Ca₂Sc₃Ge₄ (Pnma, orthorhombic) / r²SCAN / mean energy of a set of vacancies 1.50 eV
SrCaLaCu₂ZnSi₃ (Ama2, orthorhombic) / r²SCAN / mean energy of a set of vacancies 2.01 eV
HfTa2C3 (Immm) / r²SCAN / mean energy of a set of vacancies 2.06 eV
Sc₆Cu₆Be₁₄Zn₃ (R3̄m, rhombohedral) / r²SCAN / mean energy of a set of vacancies 1.75 eV
LaPtGe (P6₃/mmc, hexagonal) / r²SCAN / mean energy of a set of vacancies 1.82 eV
Sc₄Zr₂Cu₈Be₁₂Zn₃ (C2/m, monoclinic) / r²SCAN / mean energy of a set of vacancies 1.81 eV
La4MgSi4 (Pnma) / r²SCAN / mean energy of a set of vacancies 1.59 eV
ScGe2 (Fddd) / r²SCAN / mean energy of a set of vacancies 1.07 eV
NdYGe₂ (Pmn2₁, orthorhombic) / r²SCAN / mean energy of a set of vacancies 1.93 eV
ScAl₂ (P6/mmm, hexagonal) / r²SCAN / mean energy of a set of vacancies 1.56 eV
Sr₄Bi₃ (I4̄3d, cubic) / r2SCAN+rVV10 / mean energy of a set of vacancies 1.41 eV
Zr₃Be₄Si₂ (P3̄m1, trigonal) / r²SCAN / mean energy of a set of vacancies 2.40 eV
LaAl2 (P6/mmm) / r²SCAN / mean energy of a set of vacancies 2.33 eV
TiV₂Tc₂ (R3̄m, rhombohedral) / r²SCAN / mean energy of a set of vacancies 3.46 eV
Zr₆GeSi (P4̄, tetragonal) / r²SCAN / mean energy of a set of vacancies 2.51 eV
HfPt₅Al (P4/mmm, tetragonal) / r²SCAN / mean energy of a set of vacancies 1.69 eV
Zr₃NbMoMnGe₃ (P2₁2₁2₁, orthorhombic) / r²SCAN / mean energy of a set of vacancies 2.53 eV
Zr₄CoNi₃Ge₄ (P4̄3m, cubic) / r²SCAN / mean energy of a set of vacancies 2.33 eV
ScPt (P63/mmc) / r²SCAN / mean energy of a set of vacancies 1.93 eV
HfTiMn₂FeSi (Cmc2₁, orthorhombic) / r²SCAN / mean energy of a set of vacancies 2.57 eV
Ca₂Nb₃Ge₄ (Pnma, orthorhombic) / r²SCAN / mean energy of a set of vacancies 1.97 eV
HfZr3Fe6Al2 (R3m) / r²SCAN / mean energy of a set of vacancies 2.80 eV
Co₃AlSi₄ (R3̄m, rhombohedral) / r²SCAN / mean energy of a set of vacancies 1.15 eV
ScNbFeAl₃ (Cm, monoclinic) / r²SCAN / mean energy of a set of vacancies 1.85 eV
MnFe5Co6 (Immm) / r²SCAN / mean energy of a set of vacancies 2.14 eV
NaAu₅ (P6/mmm, hexagonal) / r²SCAN / mean energy of a set of vacancies 0.71 eV
TaMnIr₂ (P4/mmm, tetragonal) / r²SCAN / mean energy of a set of vacancies 2.04 eV
Ti4Mn2CoSn (R-3m) / r²SCAN / mean energy of a set of vacancies 0.92 eV
Zr₁₅Ni₁₆Sn₁₄Sb₂ (I4̄2m, tetragonal) / r²SCAN / mean energy of a set of vacancies 2.54 eV
SrZnSi (P6₃/mmc, hexagonal) / r²SCAN / mean energy of a set of vacancies 1.90 eV
GdRu₂Si (Cmcm, orthorhombic) / r²SCAN / mean energy of a set of vacancies 1.78 eV
Nd₂CuGa₃ (Imm2, orthorhombic) / GGA-PBEsol / mean energy of a set of vacancies 1.82 eV